Computed values

At the hybrid DFT (HSE06) level, the (110) surface plane of Rb<sub>2</sub>PdF<sub>3</sub>Br in Amm2, orthorhombic (7.2 Å film) (remark: doubtful: the cells may differ in a second way, such as a distortion that only some of them made, so their differences needn't come from the stated change) shows a calculated band gap of 3.73 eV. According to AM05, Zn2Si in Fm-3m has a density of states within about 0.4 eV of the Fermi level of 0.266 states/eV per atom. According to LAK, Hf substituting for Nb (16-fold site) in Be3Nb in R-3m (1 in 12) (remark: doubtful: the average over energy may be far from the value at the Fermi level itself, and can even change the other way) has a density of states within about 0.4 eV of the Fermi level of 0.270 states/eV per atom. According to PET-OMAD-S (machine-learned potential), Cd<sub>5</sub>HgS<sub>3</sub>Te<sub>3</sub> in Cm, monoclinic has a volume of 29.3 Å³/atom. According to r2SCAN+rVV10, a selenium atom occupying a chlorine lattice site in KAgOsCl<sub>6</sub> in P312, trigonal (1 in 18) has a net spin moment of the cell of 5 μB and a largest spin moment on one atom of 1.461 μB. According to WC, the (001) surface plane of KAs in P2<sub>1</sub>2<sub>1</sub>2<sub>1</sub>, orthorhombic (17.3 Å film) has a calculated band gap of 0.88 eV. At the r2SCAN+SOC level, a neutral Nb vacancy in Zr3NbCu2 in P4/mmm (24-atom cell, from the pure elements) shows a formation energy of 1.47 eV. According to PET-OMat-S (machine-learned potential), Rh2AsBi in P21/c has a formation energy of -0.33 eV/atom. At the TASK level, neutral gallium on the antimony site (next to 3 Al and 1 Ga) in GaAl<sub>2</sub>Sb<sub>3</sub> in P2, monoclinic (24-atom cell) shows a calculated widest gap near the Fermi level of 0.952 eV and a calculated gap between filled and empty levels of 0.000 eV. At the hybrid DFT (HSE06) level, the (110) surface plane of Hf<sub>3</sub>Zr<sub>2</sub>C<sub>5</sub> in I4/mmm, tetragonal (4.6 Å film) (remark: doubtful: it includes the strain energy of another functional's geometry) shows a surface energy of 1.85 J/m2. At the vdW-DF2 level, a titanium atom occupying a hafnium lattice site in a sheet of HfS<sub>2</sub> (11.1% Ti) shows an electron affinity of 5.62 eV. According to optB88-vdW, Ir<sub>2</sub>Co<sub>5</sub> in R-3m, rhombohedral has a magnetic moment of 1.15 μB/atom. According to vdW-DF3-opt1, the (110) surface plane of PtCuAl in F-43m, cubic (8.2 Å film) has a work function of 4.80 eV. At the DFT (PBEsol) level, a gold atom occupying a palladium lattice site in La<sub>2</sub>PdAgSb<sub>4</sub> in P-4m2, tetragonal (1 in 4) shows a density of states within about 0.4 eV of the Fermi level of 0.487 states/eV per atom. According to r2SCAN+SOC, a neutral phosphorus self-interstitial in CaPt<sub>3</sub>P in I4mm, tetragonal (25-atom cell) has a density of states within about 0.4 eV of the Fermi level of 0.422 states/eV per atom. According to DFT (PBEsol), SrAg2GaSn in I4mm has a density of states within about 0.4 eV of the Fermi level of 0.426 states/eV per atom. At the MACE-MPA-0 (machine-learned potential) level, a neutral chromium-site vacancy (14-fold site) in Cr<sub>8</sub>Rh in I4/mmm, tetragonal (27-atom cell, Rh-rich) shows a formation energy of 2.77 eV. According to hybrid DFT (HSE06), the (10-10) surface plane of Y<sub>2</sub>Fe<sub>3</sub>Si in P6<sub>3</sub>/mmc, hexagonal (4.4 Å film) has a calculated band gap of 0.00 eV. According to hybrid DFT (HSE06), a neutral Se vacancy (4-fold site) in CsGaSe2 in C2 (32-atom cell, from the pure elements) (remark: doubtful: it includes the strain energy of another functional's geometry) has a formation energy of 2.53 eV. According to DFT (PBEsol), Sc<sub>8</sub>Cu<sub>8</sub>PO<sub>15</sub> in P3m1, trigonal has a largest spin moment on one atom of 0.208 μB. According to r2SCAN+rVV10, GeSb<sub>2</sub>Te<sub>4</sub> in C2/m, monoclinic has a lattice constant a of 7.385 Å, a lattice constant b of 4.261 Å, a lattice constant c of 14.06 Å, a density of 6.298 g/cm³, a mean distance to the nearest neighbour of 2.987 Å and a mean distance from Sb to its 6 nearest neighbours of 3.086 Å. In the lab, GeSb2Te4 (stable, layered, R-3m) shows a density of 6.467 g/cm³ (calculated from lattice parameters). According to optPBE-vdW, the (100) surface plane of Rh<sub>2</sub>AgGa<sub>2</sub> in P4/mbm, tetragonal (3.5 Å film) has a work function of 4.35 eV. At the vdW-DF-C09 level, ZrTiAg in Cm, monoclinic shows a density of states within about 0.4 eV of the Fermi level of 0.886 states/eV per atom. At the DD-r2SCANH+SOC level, AgNCO in R-3, rhombohedral shows a calculated widest gap near the Fermi level of 5.684 eV and a calculated gap between filled and empty levels of 5.684 eV.